Computed values

We ran PBEsol+D3 on C20H20F6O4PS12 in P-1, #2 (external pressure of 1.5 GPa) and found that its density of states within about 0.4 eV of the Fermi level is 0.064 states/eV per atom.